{"formula": "Zr8O3N", "sg": "P2/m", "case": "(22-1) surface plane", "xc": "r2SCAN meta-GGA", "surface formation energy [J/m2]": 2.0}
{"formula": "Ca3Cu4Zn4", "sg": "Immm", "case": "(210) surface plane", "xc": "r2SCAN meta-GGA", "surface formation energy [J/m2]": 0.9}
{"formula": "Ti5Sn2", "sg": "C2/m", "case": "(401) surface plane", "xc": "DFT (PBEsol)", "surface formation energy [J/m2]": 1.7}
{"formula": "Sm2Cr2Fe15", "sg": "R-3m", "case": "(11-23) surface plane", "xc": "r2SCAN meta-GGA", "surface formation energy [J/m2]": 1.9}